Simulation summary

Crystal & Symmetry & System & Method & d(Rh–Rh) (most elongated Rh–Rh bond, shear strain γ = 0%) [Å] & d(Rh–Rh) (most elongated Rh–Rh bond, shear strain γ = 1.4%) [Å] & d(Rh–Rh) (most elongated Rh–Rh bond, shear strain γ = 3.5%) [Å] & d(Rh–Rh) (most elongated Rh–Rh bond, shear strain γ = 7%) [Å] & d(Rh–Rh) (most elongated Rh–Rh bond, shear strain γ = 10.5%) [Å] & d(Rh–Rh) (most elongated Rh–Rh bond, shear strain γ = 12.2%) [Å] \\
\hline
Rh2Si & Pnma & Co2Si-type structure, axes b < a < c, in shear on (010) along [100], other stresses relaxed & DFT (r2SCAN) & 2.810 & 2.829 & 2.860 & 2.918 & 2.992 & 3.037 \\